Simulation summary

a-HfO2 with a surface OH coverage of 6.7 per nm², reaction Mo(cht)(CO)3 → Mo(cht)(CO)2* + CO (Mo(cht)(CO)3 = tricarbonyl(cycloheptatriene)molybdenum), 10 Pa gas pressure, 1.19 nm² cell; transition-state theory on optB88-vdW//r2SCAN+rVV10 (remark: r2SCAN+rVV10 missed its lab check on sticking probabilities; one patch of a glass that a learned potential made; the saddle may be that of another motion); Arrhenius activation energy referenced to the adsorbed state at 250 °C 1.73 eV; log10 of the first-order rate constant for reaction of the adsorbed species, in s⁻¹, at 250 °C -4.6; log10 of the reverse rate constant in s⁻¹ at 250 °C 6.4; base-10 logarithm of the reactive sticking coefficient, 250 °C -11.6
clean (100)-oriented TiN surface, reaction [C7H8N]* + MoCl5 → Cl* + [C7H8N]MoCl4* at a full inhibitor layer of p-toluidine (bound by toluidine → C7H8N* + ½ H2; 5.6 per nm²), less one molecule per cell,, A = 1.78 nm² per cell; optB88-vdW//r2SCAN+rVV10 (remark: not checked against measurements; in the adsorbed product the ligand only bridges to the surface); ΔE_rxn (separated reactants → adsorbed products) -0.61 eV
a-SiO2 with a surface OH coverage of 4.1 per nm², reaction O-[C3H9Si]* + Ta(NtBu)(NMe2)3 → O-Ta(NtBu)(NMe2)2* + [C3H9Si]NMe2 (Ta(NtBu)(NMe2)3 = (tert-butylimido)tris(dimethylamido)tantalum) at a full inhibitor layer of (dimethylamino)trimethylsilane (bound by SiMe3(NMe2) + H* → SiC3H9* + C2H7N; 2.8 per nm²), 10 Pa gas pressure, 1.45 nm² cell; transition-state theory on optB88-vdW//r2SCAN+rVV10 (remark: not checked against measurements; from a constrained structure, not a true saddle; one patch of a glass that a learned potential made; the slab has a lower form; with estimated vibrations); log10(r_net / s⁻¹) per site at 150 °C, competing reactions neglected -25.2; log10(r_net / s⁻¹) per site at 250 °C, competing reactions neglected -21.2; log10(r_net / s⁻¹) per site at 350 °C, competing reactions neglected -18.4